Simulation summary

| Formula | Symmetry | Case | Method | Remark | Result |
|---|---|---|---|---|---|
| SrMgPdZn | R3m | - | DFT-PBEsol | - | electronic density of states near the Fermi level (within about 0.4 eV) 0.494 states/eV per atom |
| LaAuSi | P63/mmc | - | DFT (LDA) | - | electronic density of states near the Fermi level (within about 0.4 eV) 0.600 states/eV per atom |
| Sn<sub>3</sub>CuAu<sub>2</sub> | P2<sub>1</sub>/m | Pt incorporated on the Cu sublattice (Pt<sub>Cu</sub>), 1 in 4 | HISS | - | electronic density of states near the Fermi level (within about 0.4 eV) 0.284 states/eV per atom |
| Ni<sub>3</sub>Pt<sub>4</sub>TiSi<sub>8</sub> | Pm | neutral Ni on the Pt site (Ni<sub>Pt</sub>) (site 2 of 4), 32-atom cell | v2-sregTM | - | electronic density of states near the Fermi level (within about 0.4 eV) 0.420 states/eV per atom |
| AlAg<sub>2</sub> | P2/m | Li incorporated on the Ag sublattice (Li<sub>Ag</sub>) (next to 10 Ag and 2 Al), 1 in 16 | DFT-PBEsol | doubtful | electronic density of states near the Fermi level (within about 0.4 eV) 0.269 states/eV per atom |
| Mn<sub>4</sub>YLaSi<sub>4</sub> | P4/mmm | Re incorporated on the Mn sublattice (Re<sub>Mn</sub>), 1 in 12 | HSEsol | - | electronic density of states near the Fermi level (within about 0.4 eV) 0.292 states/eV per atom; spin polarization near the Fermi level -15.37 %; net spin magnetization integrated over the cell 43.29 μ_B; maximum atom-resolved spin moment 4.092 μ_B |
| Mn<sub>2</sub>VNb | P4/mmm | Mg incorporated on the Mn sublattice (Mg<sub>Mn</sub>), 6.25% Mg | DFT-r2SCAN | - | electronic density of states near the Fermi level (within about 0.4 eV) 0.452 states/eV per atom |
| Co<sub>2</sub>La<sub>5</sub>Ge | Fmmm | neutral Ge vacancy defect (v<sub>Ge</sub>), 32-atom cell | DFT (LDA) | - | electronic density of states near the Fermi level (within about 0.4 eV) 0.989 states/eV per atom |
| Ni<sub>2</sub>SnS<sub>3</sub> | P-3m1 | - | rev-vdW-DF2 | - | electronic density of states near the Fermi level (within about 0.4 eV) 0.561 states/eV per atom; spin polarization near the Fermi level 2.11 % |
| tetragonal Cu<sub>3</sub>AsS<sub>4</sub> | - | - | AM05 | doubtful: the average over energy may be far from the value at the Fermi level itself, and can even change the other way | electronic density of states near the Fermi level (within about 0.4 eV) 0.228 states/eV per atom |
| NbTa<sub>2</sub>HfC<sub>4</sub> | Pmm2 | Zr incorporated on the Ta sublattice (Zr<sub>Ta</sub>) (site 2 of 2), 1 in 8 | DFT-r2SCAN | - | electronic density of states near the Fermi level (within about 0.4 eV) 0.298 states/eV per atom |
| Ta<sub>2</sub>WTi<sub>2</sub>C<sub>5</sub> | R3m | - | DFT-r2SCAN | - | electronic density of states near the Fermi level (within about 0.4 eV) 0.295 states/eV per atom |